{"compound": "K3Mg2PaS6", "space_group": "C2/m", "method": "r²SCAN shifted to the HSE06 gap", "refractive index n for 589 nm light polarised normal to (001)": 2.13, "refractive index n_b at 589 nm": 2.24, "real part of the refractive index for E ∥ a at 589 nm": 2.25}
{"compound": "MnPdZnGa", "space_group": "F-43m", "method": "DFT-r2SCAN", "magnetization [T]": 0.81, "P(E_F) [%]": -19}